Relaxed structures from a DFT study of W substituting for Al at the coincidence interface of Al-terminated θ-CuAl2(001) with O-terminated α-quartz SiO2(0001)

They can include metastable forms and reference structures, such as a clean host or a free molecule. Learned potentials proposed many of the starting structures, and made any amorphous part.

A periodic cell (Al59Cu30O60Si25W), relaxed in r2SCAN with the first 33 atoms held:
175
Lattice="6.0007 6.0007 0 -12.0015 6.0007 0 0.1169 0.6609 22.6178" pbc="T T T"
Al 0.619 3.66 0.053
Al -5.55 5.508 0.087
Al 3.239 3.536 0.199
Al -7.924 4.222 0.271
Cu -5.971 8.107 0.367
Cu 0.267 1.267 0.821
Al 4.254 6.035 0.824
Al -0.19 6.169 0.822
Cu -5.81 2.96 0.87
Al -7.875 6.956 1.012
Cu -3.74 4.125 1.244
Al -4.161 9.247 1.242
Si 0.973 8.276 19.82
Si -8.948 5.575 20.029
Si -3.844 6.82 20.084
Si -0.735 3.488 20.204
Si -7.188 10.127 20.227
O -0.461 8.734 20.315
O -10.153 6.341 20.795
O -2.442 6.659 20.939
O -5.091 6.608 21.023
O 2.003 7.923 21.016
O -8.457 9.69 21.11
O -2.273 10.514 21.092
O 0.512 3.317 21.195
O -2.027 3.926 21.155
Al -1.923 8.589 21.187
O -5.868 10.186 21.176
Cu -9.641 8.009 22.038
Al -5.25 11.638 22.083
Al -3.192 2.905 22.272
Al -2.028 5.475 22.258
Cu 2.129 6.307 22.436
Cu -2.008 7.804 1.088
Cu -9.873 5.68 1.438
Cu -1.133 3.575 1.74
Cu -4.199 6.743 1.742
Cu 1.934 7.045 1.801
Cu -7.162 9.674 1.995
Al -2.22 5.633 2.846
Al -5.213 4.754 3.046
Al 0.856 4.788 2.984
Al -6.12 7.678 3.128
Al -0.207 7.681 3.122
Al -0.229 1.624 3.169
Al -3.177 2.832 3.255
Al -8.078 5.75 3.319
Al -2.999 8.54 3.327
Al -9.232 8.835 3.284
Al 3.861 5.63 3.372
Al -5.008 10.479 3.431
Cu -7.069 3.709 4.181
Cu -1.087 3.72 4.234
Cu -10.172 6.675 4.218
Cu -4.142 6.638 4.3
Cu 1.862 6.715 4.275
Cu -7.101 9.652 4.486
Al -5.029 2.78 5.438
Al -3.112 4.687 5.447
Al -6.17 5.756 5.446
Al -0.176 5.776 5.408
Al -2.058 1.672 5.496
Al 0.929 2.713 5.495
Al -2.115 7.6 5.592
Al -8.141 7.658 5.559
Al -5.064 8.674 5.641
Al -3.178 10.542 5.563
Al -6.197 11.737 5.621
Al 2.763 4.629 5.659
Cu -1.086 3.767 6.626
Cu -1.044 9.718 6.556
Cu -4.213 6.628 6.745
Cu -10.149 6.667 6.703
Cu 1.871 6.735 6.731
Cu -7.213 9.708 6.926
Al -7.915 5.815 7.672
Al -0.25 7.616 7.705
Al -3.108 2.8 7.75
Al -5.01 4.651 7.854
Al 0.853 4.797 7.934
Al -2.24 5.794 7.935
W -3.109 8.687 7.852
Al -5.041 10.508 7.95
Al -0.093 1.737 7.999
Al 3.913 5.834 8
Al -6.002 7.852 8.143
Al -9.277 8.697 8.071
Cu -0.928 9.638 8.881
Cu -1.225 3.808 8.993
Cu -10.112 6.475 9.101
Cu 1.941 6.966 9.205
Cu -4.152 6.749 9.414
Cu -7.287 9.777 9.455
Al -2.806 10.556 9.923
Al -8.004 7.208 10.081
Al -5.998 5.354 10.313
Al -2.159 7.945 10.305
Al 0.525 8.523 10.351
Al 0.607 3.992 10.48
Al -2.469 2.484 10.555
Al -5.609 11.119 10.62
Al 3.285 5.576 10.749
Al -1.819 5.319 10.839
Al -5.652 8.151 10.895
Al -10.452 7.772 11.075
O -2.519 9.525 11.475
O -5.386 3.951 11.575
O 4.082 7.131 11.699
O -4.99 9.721 11.713
O -2.802 3.968 11.76
O -0.261 5.036 11.801
O -8.813 7.548 11.803
O -11.466 6.469 11.925
O 2.257 5.342 12.154
O -6.306 7.667 12.48
Si -3.644 9.553 12.65
Si -4.171 4.163 12.651
Si -0.765 0.868 12.842
Si 0.869 5.453 12.921
Si -7.782 7.841 13.043
O -4.298 5.65 13.232
O -3.513 8.158 13.426
O 0.437 6.9 13.53
O -0.497 2.221 13.642
O -8.123 9.316 13.608
O -3.593 10.796 13.655
O -4.199 3.087 13.844
O 5.013 5.642 13.847
O 0.913 4.381 14.132
O -8.055 6.823 14.258
Si -3.845 6.814 14.253
Si 1.051 7.9 14.655
Si -7.442 10.316 14.665
Si 0.02 3.227 14.802
Si -8.83 5.563 14.862
O -2.502 6.283 14.982
O -4.993 7.141 15.331
O -1.275 3.923 15.442
O -6.212 9.523 15.379
O -7.764 4.537 15.473
O 2.128 7.059 15.501
O -0.082 8.53 15.62
O 3.528 4.787 15.796
O 0.886 2.409 15.872
O -9.905 6.061 15.955
Si -2.022 5.197 16.087
Si -5.688 8.262 16.265
Si 2.689 5.946 16.537
Si -0.899 9.634 16.48
O -3.316 4.537 16.78
Si -10.512 7.274 16.85
O -1.027 5.995 17.074
O -6.871 7.49 17.05
O -5.883 4.587 17.297
O 1.471 5.166 17.272
O -4.582 8.836 17.294
O 3.661 6.767 17.522
O -1.951 8.928 17.5
O -11.706 6.673 17.751
O -9.351 7.945 17.764
Si -4.406 4.649 17.955
Si 0.192 5.717 18.109
Si -3.36 9.231 18.238
Si -7.831 7.796 18.326
Si 4.896 6.802 18.558
O -4.061 6.06 18.683
O -3.469 10.758 18.722
O 0.739 7.046 18.798
O -4.261 3.452 18.998
O -7.158 9.117 18.957
O -0.397 4.676 19.171
O -1.132 2.189 19.362
O -7.853 6.629 19.454
O 4.691 5.62 19.615
O -3.418 8.39 19.669

A periodic cell (Al59Cu30O60Si25W), relaxed in r2SCAN with the first 33 atoms held:
175
Lattice="6.0007 6.0007 0 -12.0015 6.0007 0 0.1169 0.6609 22.6178" pbc="T T T"
Al 0.619 3.66 0.053
Al -5.55 5.508 0.087
Al 3.239 3.536 0.199
Al -7.924 4.222 0.271
Cu -5.971 8.107 0.367
Cu 0.267 1.267 0.821
Al 4.254 6.035 0.824
Al -0.19 6.169 0.822
Cu -5.81 2.96 0.87
Al -7.875 6.956 1.012
Cu -3.74 4.125 1.244
Al -4.161 9.247 1.242
Si 0.973 8.276 19.82
Si -8.948 5.575 20.029
Si -3.844 6.82 20.084
Si -0.735 3.488 20.204
Si -7.188 10.127 20.227
O -0.461 8.734 20.315
O -10.153 6.341 20.795
O -2.442 6.659 20.939
O -5.091 6.608 21.023
O 2.003 7.923 21.016
O -8.457 9.69 21.11
O -2.273 10.514 21.092
O 0.512 3.317 21.195
O -2.027 3.926 21.155
Al -1.923 8.589 21.187
O -5.868 10.186 21.176
Cu -9.641 8.009 22.038
Al -5.25 11.638 22.083
Al -3.192 2.905 22.272
Al -2.028 5.475 22.258
Cu 2.129 6.307 22.436
Cu -2.009 7.811 1.081
Cu -9.88 5.684 1.422
Cu -1.148 3.533 1.746
Cu -4.208 6.742 1.767
Cu 1.943 7.003 1.812
Cu -7.172 9.629 1.989
Al -2.226 5.615 2.84
Al 0.845 4.733 2.979
Al -5.22 4.739 3.064
Al -0.21 7.662 3.101
Al -0.295 1.543 3.163
Al -6.139 7.641 3.165
Al -9.252 8.782 3.243
Al -3.214 2.806 3.267
Al 3.778 5.552 3.339
Al -8.096 5.696 3.284
Al -3.033 8.522 3.343
Al -5.052 10.433 3.419
Cu -1.105 3.663 4.234
Cu -10.198 6.634 4.172
Cu -1.092 9.672 4.192
Cu -4.13 6.623 4.33
Cu 1.824 6.681 4.274
Cu -7.133 9.615 4.469
Al -5.072 2.723 5.443
Al -0.153 5.671 5.423
Al -2.072 1.58 5.489
Al 0.942 2.623 5.478
Al -3.138 4.62 5.464
Al -6.135 5.719 5.475
Al -8.137 7.591 5.513
Al -3.215 10.52 5.521
Al -2.053 7.53 5.55
Al -6.189 11.665 5.609
Al 2.785 4.553 5.654
Al -5.183 8.567 5.767
Cu -1.077 3.598 6.612
Cu -1.14 9.639 6.552
Cu -10.111 6.539 6.688
Cu 1.902 6.679 6.723
Cu -4.044 6.569 6.78
Cu -7.216 9.603 6.937
Al -7.785 5.878 7.666
Al -0.184 7.533 7.698
Al -3.115 2.723 7.836
Al -5.062 4.623 7.813
Al 0.89 4.665 7.825
Al -2.03 5.571 7.851
Al -0.035 1.566 7.958
Al 3.91 5.773 7.962
Al -9.208 8.566 8.028
Al -3.137 8.57 7.962
Al -5.14 10.436 7.981
W -5.808 7.73 8.462
Cu -1.045 9.55 8.836
Cu -1.084 3.599 9.004
Cu -10.03 6.343 9.092
Cu 1.945 6.777 9.227
Cu -3.734 6.601 9.496
Cu -7.241 9.865 9.473
Al -7.938 7.255 10.045
Al -8.585 4.7 10.107
Al 0.704 8.676 10.139
Al -6.015 5.434 10.151
Al 0.795 4.194 10.41
Al -1.927 7.992 10.48
Al -2.444 2.428 10.563
Al -5.551 11.219 10.643
Al -1.786 5.216 10.744
Al 3.356 5.543 10.826
Al 1.592 1.878 10.949
Al -5.605 8.335 10.899
O -5.3 4.111 11.41
O -2.495 9.516 11.558
O -0.217 5.113 11.729
O 4.124 7.121 11.72
O -8.764 7.659 11.721
O -2.75 3.95 11.759
O -4.966 9.826 11.783
O -11.391 6.605 11.908
O 2.284 5.41 12.228
O -6.287 7.681 12.394
Si -4.156 4.227 12.575
Si -3.635 9.609 12.72
Si -0.696 0.919 12.846
Si 0.856 5.509 12.918
Si -7.753 7.905 12.983
O -4.248 5.712 13.177
O 0.385 6.933 13.546
O -3.54 8.223 13.506
O -8.05 9.389 13.546
O -0.515 2.273 13.659
O -3.565 10.87 13.688
O -4.292 3.15 13.759
O 5.142 5.673 13.841
O 0.876 4.428 14.121
O -8.042 6.905 14.209
Si -3.859 6.837 14.267
Si 1.026 7.961 14.625
Si -7.401 10.37 14.64
Si 0.009 3.275 14.815
Si -8.789 5.656 14.871
O -2.527 6.314 15.012
O -5.043 7.128 15.319
O -6.219 9.541 15.393
O -1.284 3.956 15.47
O -7.715 4.636 15.474
O 2.141 7.152 15.461
O -0.087 8.583 15.618
O 3.525 4.867 15.719
O 0.892 2.467 15.88
O -9.857 6.146 15.97
Si -2.045 5.222 16.11
Si -5.715 8.261 16.263
Si 2.681 6.011 16.483
Si -0.906 9.682 16.481
O -3.346 4.542 16.771
Si -10.515 7.333 16.863
O -6.916 7.502 17.034
O -1.067 6.021 17.112
O 1.449 5.226 17.194
O -5.903 4.604 17.343
O -4.604 8.814 17.299
O 3.65 6.788 17.507
O -1.984 8.961 17.46
O -11.718 6.703 17.731
O -9.374 7.999 17.807
Si -4.414 4.649 17.966
Si 0.189 5.725 18.097
Si -3.38 9.234 18.232
Si -7.845 7.807 18.333
Si 4.884 6.81 18.547
O -4.054 6.057 18.687
O -3.489 10.757 18.728
O 0.743 7.035 18.813
O -4.254 3.445 18.997
O -7.139 9.106 18.968
O -0.365 4.647 19.144
O -1.146 2.181 19.377
O -7.856 6.623 19.441
O 4.688 5.609 19.586
O -3.414 8.387 19.66

A periodic cell (Al59Cu30O60Si25W), relaxed in r2SCAN with the first 33 atoms held:
175
Lattice="6.0007 6.0007 0 -12.0015 6.0007 0 0.1169 0.6609 22.6178" pbc="T T T"
Al 0.619 3.66 0.053
Al -5.55 5.508 0.087
Al 3.239 3.536 0.199
Al -7.924 4.222 0.271
Cu -5.971 8.107 0.367
Cu 0.267 1.267 0.821
Al 4.254 6.035 0.824
Al -0.19 6.169 0.822
Cu -5.81 2.96 0.87
Al -7.875 6.956 1.012
Cu -3.74 4.125 1.244
Al -4.161 9.247 1.242
Si 0.973 8.276 19.82
Si -8.948 5.575 20.029
Si -3.844 6.82 20.084
Si -0.735 3.488 20.204
Si -7.188 10.127 20.227
O -0.461 8.734 20.315
O -10.153 6.341 20.795
O -2.442 6.659 20.939
O -5.091 6.608 21.023
O 2.003 7.923 21.016
O -8.457 9.69 21.11
O -2.273 10.514 21.092
O 0.512 3.317 21.195
O -2.027 3.926 21.155
Al -1.923 8.589 21.187
O -5.868 10.186 21.176
Cu -9.641 8.009 22.038
Al -5.25 11.638 22.083
Al -3.192 2.905 22.272
Al -2.028 5.475 22.258
Cu 2.129 6.307 22.436
Cu -2.011 7.799 1.075
Cu -9.88 5.684 1.426
Cu -1.157 3.588 1.744
Cu -4.201 6.74 1.768
Cu 1.93 7.02 1.811
Cu -7.149 9.663 1.944
Al -2.231 5.637 2.897
Al 0.839 4.745 2.966
Al -5.214 4.742 3.089
Al -6.141 7.652 3.116
Al -0.223 7.662 3.122
Al -0.325 1.596 3.16
Al -9.249 8.804 3.178
Al -3.206 2.807 3.277
Al 3.798 5.59 3.328
Al -8.076 5.686 3.277
Al -3.012 8.514 3.34
Al -5.054 10.47 3.391
Cu -10.196 6.665 4.127
Cu -1.122 3.694 4.243
Cu -1.086 9.666 4.222
Cu 1.824 6.675 4.258
Cu -4.159 6.629 4.36
Cu -7.142 9.615 4.412
Al 0.899 2.655 5.441
Al -0.199 5.709 5.419
Al -3.156 4.612 5.508
Al -6.156 5.685 5.503
Al -8.155 7.606 5.485
Al 0.96 8.687 5.51
Al -3.198 10.567 5.497
Al -6.251 11.748 5.502
Al -2.151 1.664 5.609
Al 2.775 4.556 5.563
Al -2.098 7.531 5.579
Al -5.122 8.672 5.612
Cu -1.122 9.63 6.577
Cu -1.131 3.695 6.655
Cu -10.195 6.618 6.652
Cu 1.827 6.589 6.686
Cu -4.184 6.643 6.819
Cu -7.198 9.699 6.859
Al -7.964 5.77 7.644
Al 0.957 4.538 7.697
Al -4.857 4.403 7.795
Al -0.179 7.477 7.79
Al 3.897 5.8 7.939
Al -3.117 8.695 7.92
Al -5.137 10.569 7.864
Al -0.107 1.722 7.986
Al -2.266 5.591 8.023
Al -9.187 8.563 7.978
Al -6.121 7.792 8.076
W -2.93 2.433 8.17
Cu -0.95 9.547 8.87
Cu -0.965 3.853 9.072
Cu -10.053 6.388 9.077
Cu 1.816 6.395 9.217
Cu -4.132 6.872 9.33
Cu -7.228 9.806 9.424
Al 1.05 8.752 9.929
Al -8.538 4.701 10.099
Al -7.956 7.278 10.076
Al -5.91 5.382 10.199
Al 0.937 4.305 10.43
Al -2.032 7.93 10.405
Al -5.548 11.179 10.602
Al -2.215 2.658 10.657
Al -5.557 8.223 10.837
Al 3.331 5.615 10.937
Al 1.585 1.891 10.95
Al -1.525 5.428 10.962
O -5.133 3.993 11.382
O -2.436 9.537 11.549
O 4.187 7.241 11.727
O -4.931 9.792 11.696
O -8.793 7.653 11.751
O -2.58 4.099 11.861
O 0 5.087 11.895
O -11.381 6.574 11.866
O -6.286 7.705 12.38
O 2.488 5.567 12.497
Si -4.056 4.231 12.593
Si -3.618 9.602 12.673
Si -0.64 0.939 12.849
Si -7.745 7.912 12.984
Si 1.018 5.535 13.09
O -4.296 5.7 13.191
O -3.542 8.213 13.457
O -0.338 2.284 13.645
O 0.422 6.943 13.648
O -8.028 9.393 13.561
O -3.57 10.855 13.662
O -4.178 3.138 13.769
O 5.173 5.695 13.838
Si -3.879 6.85 14.247
O -8.035 6.896 14.2
O 1.004 4.441 14.281
Si -7.385 10.395 14.639
Si 1.08 8.009 14.67
Si -8.816 5.661 14.85
Si 0.044 3.293 14.852
O -2.552 6.336 15.009
O -5.056 7.159 15.297
O -1.318 3.978 15.352
O -6.206 9.575 15.412
O -7.763 4.656 15.514
O 2.163 7.2 15.545
O -0.05 8.671 15.614
O 3.548 4.9 15.718
O -9.906 6.182 15.915
O 0.789 2.482 16.012
Si -2.044 5.224 16.072
Si -5.707 8.283 16.262
Si 2.706 6.02 16.514
Si -0.902 9.724 16.495
O -3.325 4.537 16.771
Si -10.53 7.318 16.892
O -6.901 7.514 17.038
O -1.025 5.988 17.063
O 1.492 5.218 17.236
O -5.896 4.652 17.349
O -4.577 8.812 17.292
O 3.688 6.787 17.529
O -1.951 8.964 17.48
O -11.681 6.64 17.796
O -9.363 7.979 17.805
Si -4.401 4.655 17.961
Si 0.202 5.717 18.093
Si -3.36 9.233 18.233
Si -7.835 7.805 18.335
Si 4.908 6.797 18.575
O -4.033 6.057 18.687
O -3.475 10.758 18.723
O 0.73 7.039 18.811
O -4.258 3.444 18.989
O -7.14 9.115 18.963
O -0.376 4.654 19.146
O -1.127 2.18 19.38
O -7.852 6.628 19.451
O 4.673 5.619 19.627
O -3.411 8.389 19.663

A periodic cell (Al59Cu30O60Si25W), relaxed in r2SCAN with the first 33 atoms held:
175
Lattice="6.0007 6.0007 0 -12.0015 6.0007 0 0.1169 0.6609 22.6178" pbc="T T T"
Al 0.619 3.66 0.053
Al -5.55 5.508 0.087
Al 3.239 3.536 0.199
Al -7.924 4.222 0.271
Cu -5.971 8.107 0.367
Cu 0.267 1.267 0.821
Al 4.254 6.035 0.824
Al -0.19 6.169 0.822
Cu -5.81 2.96 0.87
Al -7.875 6.956 1.012
Cu -3.74 4.125 1.244
Al -4.161 9.247 1.242
Si 0.973 8.276 19.82
Si -8.948 5.575 20.029
Si -3.844 6.82 20.084
Si -0.735 3.488 20.204
Si -7.188 10.127 20.227
O -0.461 8.734 20.315
O -10.153 6.341 20.795
O -2.442 6.659 20.939
O -5.091 6.608 21.023
O 2.003 7.923 21.016
O -8.457 9.69 21.11
O -2.273 10.514 21.092
O 0.512 3.317 21.195
O -2.027 3.926 21.155
Al -1.923 8.589 21.187
O -5.868 10.186 21.176
Cu -9.641 8.009 22.038
Al -5.25 11.638 22.083
Al -3.192 2.905 22.272
Al -2.028 5.475 22.258
Cu 2.129 6.307 22.436
Cu -1.996 7.814 1.072
Cu -9.868 5.679 1.403
Cu -4.175 6.757 1.729
Cu -1.154 3.576 1.77
Cu 1.939 7.026 1.839
Cu -7.187 9.662 1.97
Al -2.227 5.642 2.867
Al -5.222 4.782 3.044
Al 0.821 4.796 3.016
Al -6.118 7.678 3.102
Al -0.198 7.668 3.136
Al -0.278 1.616 3.17
Al -3.24 2.86 3.304
Al 2.73 2.853 3.255
Al 3.796 5.628 3.349
Al -8.062 5.717 3.282
Al -3.003 8.566 3.311
Al -5.059 10.504 3.368
Cu -7.084 3.683 4.187
Cu -10.175 6.681 4.156
Cu -1.136 3.711 4.274
Cu -4.128 6.679 4.292
Cu 1.839 6.742 4.335
Cu -7.142 9.658 4.427
Al -2.061 1.633 5.542
Al 0.942 2.663 5.494
Al -5.042 2.802 5.545
Al -3.163 4.703 5.513
Al -6.09 5.7 5.481
Al -0.145 5.699 5.473
Al -8.082 7.588 5.492
Al -2.033 7.559 5.53
Al -3.178 10.593 5.479
Al 2.8 4.581 5.643
Al -5.106 8.718 5.571
Al -6.179 11.725 5.571
Cu -1.136 9.603 6.556
Cu -1.079 3.656 6.654
Cu -10.077 6.603 6.678
Cu -4.067 6.778 6.722
Cu 1.933 6.664 6.778
Cu -7.157 9.603 6.871
Al -7.839 5.678 7.664
Al 0.948 4.618 7.81
W -5.004 4.658 7.752
Al -0.2 7.448 7.8
Al -3.148 2.798 7.892
Al -3.119 8.694 7.917
Al -5.118 10.547 7.865
Al 0.018 1.603 8.014
Al 3.999 5.733 8.007
Al -6.018 7.649 8.029
Al -9.157 8.577 8.023
Al -2.291 5.532 8.061
Cu -1.024 9.469 8.874
Cu -1.018 3.645 9.032
Cu -9.923 6.304 9.086
Cu 1.99 6.659 9.255
Cu -4.083 6.781 9.351
Cu -7.129 9.664 9.418
Al 0.947 8.787 9.929
Al -7.885 7.24 10.091
Al -8.505 4.643 10.171
Al -5.89 5.344 10.175
Al 0.896 4.119 10.409
Al -2.05 7.839 10.402
Al -2.314 2.434 10.59
Al -5.474 11.089 10.588
Al -1.612 5.252 10.888
Al 3.391 5.496 10.87
Al -5.488 8.142 10.877
Al -10.352 7.782 10.966
O -5.224 3.985 11.41
O -2.398 9.489 11.605
O 4.205 7.093 11.716
O -4.89 9.722 11.713
O -2.665 3.948 11.788
O -0.046 4.987 11.802
O -8.732 7.553 11.77
O -11.347 6.484 11.859
O 2.446 5.395 12.361
O -6.235 7.649 12.424
Si -4.099 4.153 12.585
Si -3.592 9.543 12.711
Si -0.617 0.84 12.832
Si 0.993 5.434 12.996
Si -7.702 7.834 13.012
O -4.251 5.629 13.201
O -3.521 8.152 13.488
O -0.351 2.188 13.635
O 0.44 6.85 13.579
O -8.027 9.309 13.583
O -3.577 10.803 13.693
O -4.216 3.063 13.761
O 5.19 5.601 13.825
O 0.989 4.359 14.204
O -7.992 6.814 14.224
Si -3.849 6.779 14.261
Si 1.061 7.907 14.638
Si -7.367 10.317 14.646
Si 0.05 3.216 14.819
Si -8.798 5.596 14.873
O -2.512 6.276 15.011
O -1.299 3.908 15.345
O -5.018 7.084 15.325
O -6.182 9.502 15.408
O -7.758 4.567 15.517
O 2.15 7.108 15.515
O -0.07 8.56 15.592
O 3.573 4.839 15.725
O -9.876 6.132 15.942
O 0.828 2.435 15.978
Si -1.994 5.169 16.071
Si -5.666 8.226 16.273
Si 2.736 5.972 16.511
Si -0.874 9.644 16.486
O -3.26 4.504 16.81
Si -10.498 7.291 16.891
O -0.955 5.944 17.028
O -6.854 7.471 17.07
O -5.844 4.587 17.293
O 1.549 5.178 17.283
O -4.536 8.792 17.281
O 3.729 6.778 17.488
O -1.913 8.925 17.513
O -11.651 6.641 17.813
O -9.33 7.97 17.787
Si -4.373 4.641 17.961
Si 0.24 5.7 18.099
Si -3.332 9.221 18.236
Si -7.811 7.795 18.341
Si 4.924 6.797 18.567
O -4.042 6.058 18.683
O -3.452 10.751 18.716
O 0.742 7.046 18.795
O -4.249 3.452 19.013
O -7.129 9.114 18.964
O -0.369 4.665 19.161
O -1.126 2.185 19.367
O -7.847 6.63 19.468
O 4.672 5.619 19.618
O -3.41 8.39 19.672

A periodic cell (Al59Cu30O60Si25W), relaxed in r2SCAN with the first 33 atoms held:
175
Lattice="6.0007 6.0007 0 -12.0015 6.0007 0 0.1169 0.6609 22.6178" pbc="T T T"
Al 0.619 3.66 0.053
Al -5.55 5.508 0.087
Al 3.239 3.536 0.199
Al -7.924 4.222 0.271
Cu -5.971 8.107 0.367
Cu 0.267 1.267 0.821
Al 4.254 6.035 0.824
Al -0.19 6.169 0.822
Cu -5.81 2.96 0.87
Al -7.875 6.956 1.012
Cu -3.74 4.125 1.244
Al -4.161 9.247 1.242
Si 0.973 8.276 19.82
Si -8.948 5.575 20.029
Si -3.844 6.82 20.084
Si -0.735 3.488 20.204
Si -7.188 10.127 20.227
O -0.461 8.734 20.315
O -10.153 6.341 20.795
O -2.442 6.659 20.939
O -5.091 6.608 21.023
O 2.003 7.923 21.016
O -8.457 9.69 21.11
O -2.273 10.514 21.092
O 0.512 3.317 21.195
O -2.027 3.926 21.155
Al -1.923 8.589 21.187
O -5.868 10.186 21.176
Cu -9.641 8.009 22.038
Al -5.25 11.638 22.083
Al -3.192 2.905 22.272
Al -2.028 5.475 22.258
Cu 2.129 6.307 22.436
Cu -2.003 7.809 1.087
Cu -9.864 5.664 1.392
Cu -1.15 3.612 1.732
Cu -4.218 6.77 1.762
Cu 1.931 7.055 1.781
Cu -7.167 9.705 1.986
Al -2.245 5.671 2.869
Al 0.853 4.792 2.974
Al -5.193 4.784 3.099
Al -6.155 7.711 3.137
Al -0.21 7.727 3.118
Al -0.231 1.672 3.18
Al -3.194 2.847 3.227
Al 2.747 2.871 3.263
Al -8.11 5.777 3.312
Al -2.992 8.573 3.339
Al 3.832 5.669 3.373
Al -5.041 10.544 3.42
Cu -7.093 3.753 4.229
Cu -1.125 3.759 4.216
Cu -10.189 6.749 4.244
Cu 1.836 6.767 4.231
Cu -4.162 6.71 4.346
Cu -7.157 9.7 4.475
Al -5.061 2.805 5.438
Al -3.162 4.715 5.449
Al -0.113 5.736 5.449
Al -2.065 1.689 5.453
Al -6.143 5.773 5.505
Al -2.037 7.58 5.546
Al -3.184 10.624 5.526
Al 0.905 2.768 5.594
Al -8.135 7.675 5.573
Al -5.1 8.721 5.629
Al -6.201 11.771 5.624
Al 2.747 4.66 5.674
Cu -1.168 3.688 6.601
Cu -1.1 9.664 6.587
Cu -10.126 6.658 6.734
Cu 1.98 6.82 6.656
Cu -4.066 6.703 6.81
Cu -7.151 9.674 6.915
Al -7.908 5.794 7.682
Al -3.144 2.783 7.796
Al -5.021 4.678 7.837
W 0.847 4.771 7.808
Al -0.083 7.497 7.755
Al -2.044 5.646 7.914
Al -5.064 10.55 7.903
Al 3.808 5.691 8.035
Al -3.069 8.674 7.96
Al 0.066 1.763 8.12
Al -6.01 7.736 8.107
Al -9.313 8.848 8.16
Cu -0.932 9.529 8.883
Cu -1.203 3.635 9.014
Cu -9.998 6.379 9.126
Cu 1.941 6.828 9.237
Cu -4.004 6.712 9.421
Cu -7.138 9.72 9.442
Al -8.534 4.693 10.113
Al -7.958 7.315 10.085
Al -5.943 5.343 10.295
Al 0.776 4.077 10.357
Al 0.557 8.456 10.365
Al -2.079 7.927 10.457
Al -2.477 2.391 10.575
Al -5.487 11.094 10.619
Al 3.425 5.519 10.731
Al -1.797 5.206 10.787
Al -5.545 8.125 10.89
Al -10.451 7.781 11.05
O -5.344 3.942 11.541
O -2.449 9.529 11.573
O -0.25 4.984 11.74
O -4.934 9.707 11.733
O -2.775 3.917 11.775
O 4.087 7.047 11.754
O -8.795 7.586 11.799
O -11.429 6.45 11.925
O 2.23 5.191 11.983
O -6.277 7.658 12.454
Si -4.15 4.141 12.643
Si -3.622 9.548 12.704
Si 0.891 5.39 12.84
Si -0.717 0.831 12.86
Si -7.75 7.842 13.029
O -4.271 5.634 13.219
O 0.527 6.852 13.46
O -3.502 8.146 13.466
O -0.467 2.196 13.642
O -8.076 9.316 13.613
O -3.6 10.796 13.698
O -4.204 3.074 13.842
O 5.081 5.62 13.887
O 0.962 4.349 14.077
O -8.023 6.815 14.241
Si -3.835 6.784 14.264
Si 1.064 7.858 14.623
Si -7.402 10.297 14.688
Si 0.064 3.216 14.78
Si -8.797 5.57 14.875
O -2.49 6.26 14.988
O -4.988 7.096 15.341
O -1.223 3.928 15.419
O -6.185 9.492 15.403
O -7.73 4.53 15.462
O 2.132 7.033 15.496
O -0.099 8.475 15.568
O 3.552 4.771 15.803
O 0.929 2.415 15.864
O -9.852 6.074 15.981
Si -1.981 5.182 16.086
Si -5.665 8.226 16.28
Si 2.711 5.934 16.537
Si -0.87 9.602 16.45
O -3.25 4.51 16.809
Si -10.484 7.287 16.857
O -0.985 5.992 17.059
O -6.853 7.465 17.07
O -5.827 4.542 17.246
O 1.504 5.154 17.291
O -4.548 8.804 17.292
O 3.684 6.771 17.506
O -1.923 8.926 17.493
O -11.687 6.688 17.75
O -9.334 7.963 17.779
Si -4.374 4.635 17.951
Si 0.216 5.711 18.112
Si -3.332 9.224 18.234
Si -7.815 7.793 18.338
Si 4.911 6.805 18.553
O -4.062 6.055 18.682
O -3.454 10.751 18.718
O 0.751 7.045 18.799
O -4.252 3.452 19.01
O -7.137 9.112 18.963
O -0.394 4.676 19.169
O -1.13 2.188 19.362
O -7.847 6.628 19.465
O 4.699 5.617 19.602
O -3.403 8.387 19.666
